Calculated properties

Compound & Symmetry & Theory & Remark & Highest-frequency Γ mode without LO–TO splitting [cm^-1] \\
\hline
Cd5ZnS3Se3 & R3 & r²SCAN & without LO-TO splitting & 275 \\